Calculated properties

1. hexagonal ScHfSnC (space group P6$_3$mc): r2SCAN meta-GGA worst-axis ρ$_{0λ}$ 178 ×10⁻¹⁶ Ω m²
2. rhombohedral Y$_2$PTe (space group R3m): r2SCAN+rVV10 worst-axis ρ$_{0λ}$ 96.3 ×10⁻¹⁶ Ω m²
3. hexagonal Y$_3$Rh$_9$Si$_2$Sb$_3$ (space group P$\bar{6}$2m): r2SCAN meta-GGA worst-axis ρ$_{0λ}$ 62.9 ×10⁻¹⁶ Ω m²
4. Nb2V4Zn3N3 (space group C2/c): r2SCAN meta-GGA worst-axis ρ$_{0λ}$ 36.3 ×10⁻¹⁶ Ω m²